Simulation summary

Calculations on a vanadium substitutional on Sc (4-fold site) in Co2Sc5Te (Fmmm) (1 of 20 replaced) with r²SCAN yield a substitution energy of 0.23 eV.

Calculations on Li substituting for Ga (site 1 of 5) in ZnIn4Ga5 (P1) (1 in 15) with HSE yield a substitution energy of -0.52 eV.

Calculations on As substituting for Sb (site 2 of 4) in In3Al2PSb4 (R3m) (1 in 16) with r²SCAN yield a substitution energy of -0.40 eV.

Calculations on a Hf_Sn center in Sn2La2O7 pyrochlore (1 of 8 replaced) with rMS-RPBEl (remark: doubtful: it includes the strain energy of another functional's geometry) yield a substitution energy of -5.55 eV.

Calculations on a Si_Ga center (next to 1 As and 3 P) in Ga2In4P3As3 (Pm) (1 of 4 replaced) with PET-OMat-S (machine-learned potential) yield a substitution energy of 1.02 eV.

Calculations on a Mg_Zn center (next to 3 S and 1 Te) in Zn3S2Te (R3m) (1 of 12 replaced) with PET-MAD-S 1.6+D3(BJ) (machine-learned potential) yield a substitution energy of -1.34 eV.

Calculations on a Be_Sn center in L12 SnPt3 (Pm-3m) (1 of 8 replaced) with MACE-MPA-0 (machine-learned potential) yield a substitution energy of 0.59 eV.

Calculations on Hg substituting for In in InGa2BAs4 (R3m) (1 in 4) with AM05 (remark: doubtful: it includes the strain energy of another functional's geometry) yield a substitution energy of 0.08 eV.

With LDA, we obtain for a Ni_Al center (site 2 of 2) in Al2IrLa (R3m) (1 of 16 replaced) (remark: doubtful: it includes the strain energy of another functional's geometry) a substitution energy of 0.32 eV.

Calculations on Ta substituting for Mo in gamma-MoC (P-6m2) (1 in 18) with GGA-PBEsol yield a substitution energy of -0.13 eV.

With GGA-PBEsol, we obtain for a N_O center in Ta2BaKO6 (I4/mmm) (1 of 18 replaced) a substitution energy of 2.84 eV.

With HSE06+D3(BJ), we obtain for an I_Se center (site 3 of 7) in ordered NbWSe3.5Te0.5 (P1) (1 of 14 replaced) (remark: doubtful: the cells may differ in a second way, such as a distortion that only some of them made, so their differences needn't come from the stated change) a substitution energy of -0.03 eV.

With GGA-PBEsol, we obtain for a Ge_C center in MAX-phase GaTi2C (1 of 8 replaced) a substitution energy of 3.94 eV.

With GGA-PBEsol, we obtain for a Co_Fe center in NiPtFe2N (P4/mmm) (1 of 12 replaced) a substitution energy of 0.31 eV.

Calculations on Cu substituting for Pt (next to 4 Ge, 3 Pd and 3 Pt) in PdPt2NiGe2 (P3m1) (1 in 12) with HSE yield a substitution energy of 1.19 eV.

Calculations on a S_O center (site 1 of 2) in hexagonal TiBaO3 (1 of 18 replaced) with r2SCAN+D3(BJ)-ATM yield a substitution energy of 3.56 eV.